DFT results

MgO (Fm-3m), C on Mg's site, charge +2, C relaxed off the site, no free-carrier scattering, 1e20 defects/cm³, 300 K, relaxation-time approximation / PBEsol (partly with r²SCAN force constants) + T-matrix and Boltzmann transport (remark: the same calculation in r2SCAN missed its lab check on dopants that give free carriers; the defect's scattering is probably a little low) / frequency at which the cumulative κ_L reaches 50% of its total: 4.9 THz / mean free path below which phonons carry 50% of the heat: 27 nm
EtCp adsorbed on Mo(110) / optB88-vdW//rev-vdW-DF2 (remark: the same calculation in rev-vdW-DF2 missed its lab check) / reaction energy of formation from gaseous CH4 and gaseous H2: 4.62 eV